We ran HSE06 on r2SCAN geometries on an O atom (bonded to 2 In and 1 Zn; 3.09 Å from the defect) at interstitial H (charge +1; as a hydroxyl; nearest metals Ga at 2.5 Å, Zn at 2.5 Å, Ga at 2.7 Å, Ga at 3.4 Å and In at 3.4 Å) in amorphous InGaZnO4 (cooled at 270 K/ps) (remark: such values missed their lab check; a learned potential made the glass) and found that its electric quadrupole coupling constant C_Q of the O-17 nucleus is 3.49 MHz. When Mn-for-Si substitution at the (110) twin boundary of MnP-structure NiSi (solute coverage of 1.47 nm⁻²) is calculated with r2SCAN (remark: not checked against measurements), the segregation energy from the same sort of site in bulk NiSi (negative if bound) at the most stable site is -0.71 eV. When an extra O atom in amorphous W2C (in one cell, at the most stable site, with nearby atoms W 2.07, W 2.08, W 2.12, W 2.14, W 2.19 Å away, without zero-point energy) is calculated with r2SCAN (remark: not checked against measurements; a learned potential made the glass), the absorption energy per atom at the most stable site relative to triplet-state O2 gas is -2.16 eV. When the aqueous species Ni(NCS)(H2O)5⁺ (octahedral, triplet, ligand bound by 1 N; ligand, in any protonation state: thiocyanate) is calculated with B3LYP-D4/C-PCM with no outer waters, the O–H distance for the bond involving the most positive hydrogen atom is 0.971 Å, the vibrational zero-point energy is 349.6 kJ mol⁻¹ and the CN_Ni is 6. When antipolar orthorhombic (Pbca) Hf0.5Zr0.5O2 doped with 12.5 cat.% Lu, charge-compensated by oxygen vacancies on 3.12% of the O sites (cell and ions relaxed to zero stress, single Hf14Zr14Lu4O62 SQS cell) is calculated with PBEsol (remark: not checked against measurements), the calculated band gap E_g (counting any defect levels) is 3.76 eV. We ran r2SCAN on an O atom (bonded to 2 In, 1 Ga and 1 Zn; 2.84 Å from the defect) at an O vacancy (charge 0; the missing O was bonded to 2 In, 1 Ga and 1 Zn; nearest metals Ga at 1.7 Å, In at 2.0 Å, In at 2.2 Å, Zn at 2.2 Å and Zn at 3.1 Å) in amorphous In-Ga-Zn-O (In:Ga:Zn = 2:1:1) (remark: not checked against measurements; a learned potential made the glass; it may ionize in a larger cell; with the core hole its sign may differ) and found that its O 1s BE shift (initial state only) vs. mean O BE of the defect-free film is -0.05 eV and its initial-state O 1s core-level binding energy shift relative to the same atom in the defect-free structure is 0.13 eV. When Ce-doped monoclinic Hf0.5Zr0.5O2 (P21/c) with 3.12% of cation sites substituted (cell and ions relaxed to zero stress, single Zr16Hf15CeO64 SQS cell) is calculated with LDA, the min(a_pc, b_pc, c_pc) is 5.082 Å, the length of the middle pseudocubic axis is 5.173 Å and the longest pseudocubic lattice parameter is 5.237 Å. When the gas-phase dissociative ionization e⁻ + Hf(MeCp)2(OMe) → Hf(MeCp)(OMe) + MeCp⁺ + 2 e⁻ is calculated with ωB97M-V//ωB97X-D3(BJ) (remark: not checked against measurements; spin-contaminated; a ground state's spin is unsure), the thermodynamic energy threshold E_thr at 0 K is 12.33 eV. When a Se atom occupying a Si lattice site (SeSi) in B20 ruthenium monosilicide is calculated with DD-RSH-CAM (remark: an unsure finite-size correction; spin-orbit coupling matters here, and is left out; a less sure level; a charge may not be stable; this method missed its lab check), the double donor level (+2/+1) above E_v is 0.21 eV and the double donor level (+2/+1) below E_c is 0.25 eV. When an In atom (bonded to 5 O; 2.84 Å from the defect) at interstitial H (charge +1; as a hydroxyl; nearest metals In at 2.7 Å, In at 2.7 Å, In at 2.8 Å, In at 2.8 Å and In at 2.9 Å) in amorphous In-Ga-Zn-O (In:Ga:Zn = 10:1:1) is calculated with HSE06 on r2SCAN geometries (remark: such values missed their lab check, which had only other elements; a learned potential made the glass), the nuclear quadrupole interaction constant C_Q(¹¹⁵In) is 206 MHz. We ran r2SCAN-D4//ωB97X-D3(BJ) on the reactant complex of the gas-phase abstraction Ru(dmpd)2 + OH → Ru(CH3C(CH2)CHC(CH2)CH2)(dmpd) + H2O (doublet; dmpd: 2,4-dimethylpentadienyl) (remark: not checked against measurements) and found that its relative enthalpy at 298 K (vs. separated reactants) is -131.4 kJ mol⁻¹. When the SnS2 (top)/HfS2 (bottom) bilayer with antiparallel alignment and AbC AcB stacking (bottom-up stacking notation, uppercase anions, strained into a commensurate 1×1 cell) is calculated with HSE06 on r2SCAN+rVV10 geometries (remark: not checked against measurements), the calculated band gap E_g is 2.12 eV. We ran B2GP-PLYP-D3(BJ)//ωB97X-D3(BJ) on gaseous Ta(NtBu)(OH) (name: (tert-butylimido)(hydroxo)tantalum) and found that its singlet–triplet splitting ΔE_ST (triplet minus singlet, no ZPE) is 0.37 eV. We ran PBEsol (partly with r2SCAN force constants) + T-matrix and Boltzmann transport on a Sr atom occupying an Al lattice site (SrAl) in corundum (aluminum oxide) (off-centre Sr configuration, q = -1, n_def = 1 × 10^20 cm^-3, phonon–electron scattering omitted, directional avg.) (remark: the same calculation in r2SCAN missed its lab check on dopants that give free carriers; the defect's scattering is probably a little low) and found that its lattice contribution to the thermal conductivity at 200 K is 41.6 W m-1 K-1, its lattice contribution to the thermal conductivity at 400 K is 19.5 W m-1 K-1 and its lattice contribution to the thermal conductivity at 600 K is 13.5 W m-1 K-1. We ran RPBE//rev-vdW-DF2 on the reaction Al(C2H5)3* + IrCl(CO)3* → Al(C2H5)3Cl* + Ir(CO)3* on Al/Ir-terminated IrAl(110) (remark: a bond is so stretched that an adsorbate may be little more than its pieces; the barrier may be far too high, as the path may not begin at the reactant's lowest pose; no saddle was found on the path) and found that its top of the proposed energy profile, referenced to the individually adsorbed reactants is 0.68 eV. When the InH(NiPr2)⁻ + H dissociation channel of electron attachment to an isolated InH2(NiPr2) molecule is calculated with PBE0-D3(BJ)//ωB97X-D3(BJ) (remark: not checked against measurements), the thermodynamic energy threshold E_thr at 0 K is 1.29 eV.